{"compound": "LaRhAs", "space_group": "I4₁md, no. 109", "system": "relaxed using the r2SCAN functional", "method": "DFT-HSE06", "average Fermi velocity [×10⁵ m/s]": 5.23}
{"compound": "D019 Al₃Y", "space_group": "P6₃/mmc, no. 194", "system": "relaxed using the r2SCAN functional", "method": "LAK", "average Fermi velocity [×10⁵ m/s]": 7.29}